SrV2PdO8 (space group P-3) by DFT (r2SCAN) => density 4.386 g/cm³, mean distance to the nearest neighbour 1.809 Å, lattice constant a 5.131 Å, lattice constant c 7.039 Å, mean distance from the Sr site to its 12 nearest neighbours 2.860 Å